DFT results

HISS predicts that MgZrZn in P4/nmm, #129 has a calculated VBM–CBM gap of 0.0 eV.
HISS predicts that RbAlIn<sub>2</sub>I<sub>6</sub> in R3, #146 has a calculated VBM–CBM gap of 2.9 eV.
HISS predicts that AlB<sub>2</sub>P<sub>2</sub>Sb in P3m1, #156 (with the lattice vectors of GaB<sub>2</sub>P<sub>2</sub>Sb) has a calculated VBM–CBM gap of 1.3 eV.
MS1 gives MnIr<sub>3</sub> in P4/mmm, #123 ((110) in-plane biaxial strain of +2.25%, no out-of-plane cell relaxation) (remark: not the ground state) a calculated VBM–CBM gap of 0.0 eV.
DD-RSH-CAM predicts that K<sub>2</sub>PF<sub>5</sub> in I4mm, #107 has a calculated VBM–CBM gap of 9.6 eV.
MVS gives Cs<sub>4</sub>SiGeS<sub>6</sub> in Cm, #8 (pressure: 8 GPa) a calculated VBM–CBM gap of 3.4 eV.
PBEsol+D3(BJ) gives LaCuAl<sub>2</sub>Ga in I4mm, #107 (-3% (001) biaxial strain) a calculated VBM–CBM gap of 0.0 eV.
hybrid DFT (HSE06) gives cubic spinel Ge<sub>3</sub>N<sub>4</sub> (+1% strain applied along the [001] axis) a calculated VBM–CBM gap of 3.4 eV.